SevenNet-l3i5 (machine-learned potential) run on YZrCu₂ in Fm3̄m, #225 finished: incompressibility = 87 GPa
HSE06+D3(BJ) run on InGeTe₃ in R3̄, #148 finished: incompressibility = 34 GPa
PBEsol run on NbRu₂Cu in P4/mmm, #123 finished: incompressibility = 258 GPa
PET-MAD-S 1.6 (machine-learned potential) run on NaMg₂AlSe₄ in I4̄2m, #121 finished: incompressibility = 42 GPa